VNiSi (F-43m), (110) surface, 9.7 Å film / PBE / mean distance to the nearest neighbour 2.324 Å / distance between the film's outermost nuclei 7.884 Å / shortest distance between two atoms 2.276 Å
NbTaN$_{2}$ (#25), $\mathrm{C_{N}}$ (next to 4 Nb and 2 Ta), 25% C-doped / PBE / density of states within about 0.4 eV of the Fermi level 0.339 states/eV per atom
Pt$_{3}$Cs$_{2}$S$_{4}$ (#69) / PBE / hole mass (harmonic mean over directions) 2.148 m_e
PbBrI (#160) / HSE06@PBE / theoretical band gap 3.1 eV